Simulation summary

We ran r2SCAN meta-GGA on hexagonal Sc₅NiBi₃ [P6₃/mcm] and found that its total magnetic moment per atom is 0.2 μ_B/atom.

When cubic Ta₂O₃I₄ [I4₁32] is calculated with r2SCAN meta-GGA, the total magnetic moment per atom is 0.0 μ_B/atom.

We ran r2SCAN meta-GGA on NH4Se2Br3 [C2] and found that its total magnetic moment per atom is 0.0 μ_B/atom.

When monoclinic Li₄MnFe₃O₈ [C2/m] is calculated with r²SCAN+U, the total magnetic moment per atom is 0.0 μ_B/atom.

When orthorhombic CuTaTe₃ [Pnma] is calculated with r²SCAN+D4, the total magnetic moment per atom is 0.0 μ_B/atom.

When ErPt2Si2 [P4/nmm] is calculated with DFT (PBE) (remark: 4f moments left out), the total magnetic moment per atom is 0.0 μ_B/atom.

When monoclinic YMnPd [C2/m] is calculated with r2SCAN meta-GGA, the total magnetic moment per atom is 0.0 μ_B/atom.

We ran r2SCAN meta-GGA on hexagonal SrNi₂Pt₃ [P6/mmm] and found that its total magnetic moment per atom is 0.0 μ_B/atom.

We ran HSE06+D3 on CaMgZnBi2 [P3m1] and found that its total magnetic moment per atom is 0.0 μ_B/atom.

When orthorhombic YbTaO₃ [Pnma] is calculated with r2SCAN meta-GGA, the total magnetic moment per atom is 0.0 μ_B/atom.

We ran r2SCAN meta-GGA on orthorhombic Tm₂NiGe₆ [Amm2] (remark: 4f moments left out) and found that its total magnetic moment per atom is 0.0 μ_B/atom.

When tetragonal V₄W₃ [I4/mmm] is calculated with r2SCAN meta-GGA, the total magnetic moment per atom is 0.0 μ_B/atom.